Task: estimate the r2SCAN+rVV10//rev-vdW-DF2 result for the reaction AlH(Me-amd)* → Al(Me-amd)* + H* on Al/Rh-terminated RhAl(110) (Me-amd: N,N'-dimethylacetamidinate) (remark: the same calculation in rev-vdW-DF2 missed its lab check).
Answer: activation energy (E_a) relative to the adsorbed reactant state 0.06 eV

Q: What does RPBE give for silicon(IV) oxide (SiO2) in P3_121, trigonal (α-quartz structure, in tension along [10-10], other stresses relaxed)?
A: The σ_true at 12.5% tensile strain is 17.3 GPa, the σ_true at 15% tensile strain is 21.4 GPa, the σ_true at 17.5% tensile strain is 25.7 GPa, the σ_true at 20% tensile strain is 30.0 GPa, the σ_true at 22.5% tensile strain is 34.3 GPa and the σ_true at 25% tensile strain is 38.4 GPa.

Task: estimate the r2SCAN+rVV10 result for the reaction SiH4(g) + H* → SiH3* + H2(g) (exchange with a surface group; the molecule's Si atom gives one of its own H atoms to the leaving group, and takes the surface's) at a surface Si atom on H-covered Si(001)-2×1, with one C atom just under the site (2.36 nm² cell) (remark: not checked against measurements).
Answer: adsorption energy before reaction, E(adsorbed) − E(separated) -0.20 eV, reaction energy with both reactants and products at infinite separation -0.11 eV, pre-desorption reaction energy, from separated reactants to adsorbed products -0.15 eV and desorption energy of the gaseous product 0.04 eV

Q: What does r2SCAN+rVV10 give for the reaction HfCl4 → HfCl3* + Cl* at a full inhibitor layer of butanal (bound by butanal → C4H7O* + ½ H2; 5.9 per nm²) on clean Mo(110) (1.54 nm² cell) (remark: includes a rearrangement of the surface)?
A: The q_Bader of the reacting Mo atom at the transition state is 0.04 e, the q_Bader of the reacting Hf atom at the transition state is 2.47 e and the q_Bader of the reacting Cl atom at the transition state is -0.70 e.

Q: What does r2SCAN on r2SCAN+rVV10 geometries give for a C atom (bonded to 2 H and 2 C; one of 2 alike) of intact adsorbed tricarbonyl(1,3-cyclohexadiene)ruthenium on monoclinic HfO2(-111) hydroxylated to 2.3 bridged and 2.3 terminal OH groups/nm² (coverage 0.76 per nm²)?
A: The atoms-in-molecules (AIM) charge on C in the ground state is 0.11 e, the Bader charge of C with the core hole (hole charge included) is -1.04 e and the adsorbate Bader electron gain in the core-hole state (overstates charge transfer) is 0.07.

Q: What does r2SCAN meta-GGA give for N_O in a-InGaZnO4 (cooling rate 270 K/ps) (at an O site originally bonded to Ga at 1.84 Å, Zn at 1.98 Å, Zn at 2.15 Å, In at 2.20 Å) (remark: a learned potential made the glass; not checked against measurements, and a related check on crystals missed; the RPA puts such levels lower in energy; one site in one model)?
A: The (+/-) defect level below the bottom of the conduction band is 0.93 eV.

Q: What does r2SCAN on r2SCAN+rVV10 geometries give for an O atom (bonded to C, and to Ru of the surface; one of 3 alike) of intact adsorbed W(CO)6 on bare Ru(0001) (coverage 0.99 per nm²) (remark: at best metastable, as a reacted form is lower)?
A: The atoms-in-molecules (AIM) charge on O in the ground state is -1.13 e, the Bader charge of O with the core hole (hole charge included) is -0.76 e, the adsorbate Bader electron gain in the core-hole state (overstates charge transfer) is 0.88 and the initial-state ΔBE(O 1s) range across like atoms (max − min) is 0.43 eV.

Task: estimate the DFT (PBEsol) result for MoPt2-type VNi2 (remark: not checked against measurements).
Answer: λ_e-ph 0.367, transport electron-phonon coupling constant λ_tr along a 0.472, transport e-ph coupling strength in the b direction, λ_tr,b 0.358, transport electron-phonon coupling constant λ_tr along c 0.412 and logarithmic mean phonon energy, ω_log 23.0 meV

Task: estimate the RPBE//r2SCAN+rVV10 result for the etch step (*Si)GeBr3 + H2O(g) → *SiH + GeBr3(OH)(g) (H2O breaking the last Ge-Si back bond) on H-terminated Si(111) (one H per surface Si atom) (1.15 nm² cell) (remark: not checked against measurements).
Answer: E_ads = E(surface + reactant) − E(surface) − E(reactant) 0.04 eV, E_rxn (non-interacting products minus non-interacting reactants) -0.07 eV, energy change on forming the adsorbed products from the separated reactants 0.12 eV and desorption energy of the gas-phase product -0.19 eV

Q: What does r2SCAN+rVV10//rev-vdW-DF2 give for PF3 on Ir(111) (remark: the same calculation in rev-vdW-DF2 missed its lab check)?
A: The chemisorption or physisorption energy (negative if bound) is -2.50 eV and the formation energy E_f with respect to gaseous HF, PH3 and H2 is -3.89 eV.

Task: estimate the PBEsol + Landauer transport result for the (30-32) twin boundary of TaN with the WC structure (remark: the same calculation in r2SCAN missed its lab check on pure metals' clean boundaries; a lower structure may exist; sensitive to the cell, as the crystal has few channels; its magnetic state is unsure).
Answer: specific resistance 93.9 fΩ m², R̄ 80.0 % and ballistic Landauer conductance per unit area 0.008519 ×10¹⁵ S/m²

Q: What does r2SCAN+rVV10//rev-vdW-DF2 give for CHCHO(a) → C2H2(a) + O(a) on the Cu(111) facet (remark: not checked against measurements)?
A: The reaction energy with each species adsorbed separately is 0.30 eV.

Q: What does RPBE//r2SCAN+rVV10 give for the reaction Zr* + NbCl5(g) → [1 Nb in Zr's place, with 1 Cl adsorbed]* + ZrCl4(g) at a top Zr atom (originally bonded to 6 O) on pristine monoclinic ZrO2(-111) (1.33 nm² cell) (remark: not checked against measurements)?
A: The conversion reaction energy is -0.74 eV.

Task: estimate the ωB97X-D3(BJ) result for gaseous POBr2⁺ (singlet, cation of: dibromooxophosphorus).
Answer: harmonic frequency ω_1 (of 6 modes, lowest first) 148 cm^-1, harmonic frequency ω_2 (of 6 modes, lowest first) 280 cm^-1, harmonic frequency ω_3 (of 6 modes, lowest first) 287 cm^-1, harmonic frequency ω_4 (of 6 modes, lowest first) 408 cm^-1, harmonic frequency ω_5 (of 6 modes, lowest first) 615 cm^-1 and harmonic frequency ω_6 (of 6 modes, lowest first) 1411 cm^-1

Q: What does scalar-relativistic r2SCAN give for the Na–Tl pair (neutral atoms, isolated) (lowest electronic state found)?
A: The ε_HOMO(R = 1.2 Å) is -4.09 eV, the ε_HOMO(R = 1.3 Å) is -3.81 eV, the ε_HOMO(R = 1.4 Å) is -3.62 eV, the ε_HOMO(R = 1.5 Å) is -3.49 eV, the ε_HOMO(R = 1.6 Å) is -3.38 eV and the ε_HOMO(R = 1.8 Å) is -3.21 eV.

Q: What does RPBE//rev-vdW-DF2 give for atomic H adsorbed on Al-terminated θ-CuAl2(001) precovered with 10.9 F per nm² (1.46 nm² cell) (remark: the same calculation in rev-vdW-DF2 missed its lab check on clean surfaces; the surface itself rearranges; the layer has a lower arrangement that the search missed; the search may have missed a lower arrangement of the layer; may include a further rebuilding of the surface)?
A: The H2(g)-referenced formation energy is -0.05 eV and the change in E_ads with respect to the pristine surface (positive = less strongly bound) is -0.01 eV.

Task: estimate the r2SCAN ΔSCF on r2SCAN+rVV10 geometries result for a B atom (bonded to 3 Br, and to O of the surface) of intact adsorbed BBr3 on hydroxylated (0001) surface of α-Al2O3 with a bridging OH density of 15.3 nm⁻² (coverage 0.73 per nm²) (remark: not checked against measurements; a bond of the surface opens).
Answer: ΔBE(B 1s) vs. gas-phase BBr3 (reference B bonded to 3 Br) -2.33 eV, B 1s binding-energy shift excluding final-state relaxation, relative to B coordinated to 3 Br in gaseous BBr3 -1.44 eV and final-state term of ΔBE(B 1s) vs. gas-phase BBr3 (reference B bonded to 3 Br) -0.89 eV

Q: What does HSE06 + Boltzmann transport with a constant relaxation time give for La5Ru3Al2 in I213 (r2SCAN structure) (remark: the same calculation in r2SCAN missed its lab check on Hall coefficients for a constant mean free path)?
A: The low-field Hall coefficient R_0 at T = 295 K is 3.47 ×10⁻¹⁰ m³/C.

Task: estimate the r2SCAN+rVV10//rev-vdW-DF2 result for CH3NHCHCH(ads) → CH3NCHCH(ads) + H(ads) on CoSi(100) with mixed Co/Si termination (remark: the same calculation in rev-vdW-DF2 missed its lab check; the slab's lower magnetic state isn't used).
Answer: activation energy (E_a) relative to the adsorbed reactant state 0.74 eV

Task: estimate the rev-vdW-DF2 with HSE06 band edges result for a N interstitial in rutile germanium oxide in P4_2/mnm, tetragonal (with the pure elements as reservoirs) (remark: a lower state may be missing; not checked against measurements).
Answer: midgap formation energy 6.41 eV and defect charge state q (E_F at midgap) 1 e

Task: estimate the HSE06 hybrid DFT result for interstitial Si in beta-Si3N4 in P63/m (charge -1, spin 1/2, about Cs symmetry, nucleus: N with 4 Si at 1.80 to 2.08 Å, 2.08 Å from the atom with the most spin).
Answer: isotropic ¹⁴N hfcc -1.07 MHz, axial part b of the ¹⁴N hyperfine interaction (A∥ = a_iso + 2b) 0.79 MHz, ¹⁴N nuclear quadrupole coupling constant -1.12 MHz, EFG asymmetry (V_xx − V_yy)/V_zz 0.04, local spin population from Voronoi analysis 0.022 electrons and p contribution to the site's PAW-sphere spin magnetisation 0.002 electrons

Q: What does r2SCAN+rVV10//rev-vdW-DF2 give for CO adsorbed on Al-terminated RuAl(100) (remark: the same calculation in rev-vdW-DF2 missed its lab check)?
A: The chemisorption or physisorption energy (negative if bound) is -0.86 eV and the formation energy E_f with respect to gaseous CH4, H2O and H2 is 2.21 eV.

Task: estimate the r2SCAN ΔSCF result for the Al–H complex (Al_Si–H_i) in sinoite (disilicon dinitride oxide) (charge 0, atom: Al with 1 O at 1.70 Å and 3 N at 1.80 to 1.96 Å, part of the defect) (remark: such values missed their lab check, which had only other elements).
Answer: Al 2p core-level binding energy shift relative to substitutional Al on the Si site in charge state -1 1.24 eV, initial-state Al 2p binding-energy shift with respect to the Al_Si defect with charge -1 1.22 eV and final-state screening term in ΔE_B(Al 2p) relative to Al_Si(q = -1) 0.02 eV

Task: estimate the r2SCAN meta-GGA result for Ce-doped antipolar orthorhombic Pbca ZrO2 with 6.25% of the cation sites occupied by Ce (stress-free, one quasi-random Zr30Ce2O64 cell) (remark: not checked against measurements).
Answer: energy difference from the polar Pca2_1 phase, E − E(Pca2_1) -5.8 meV per formula unit